| formula | case | functional | remark | energy of the saddle point relative to the starting site, without zero-point energy [eV] |
|---|---|---|---|---|
| inward diffusion of C at the stepped Ru(10-15) surface | 1.0 C atoms/nm², from its most stable site up to 2.15 Å deep to that 2.15 to 4.3 Å deep | rev-vdW-DF2 | not checked against measurements; not the effective barrier, as the route passes a lower minimum that would trap the atom | 2.35 |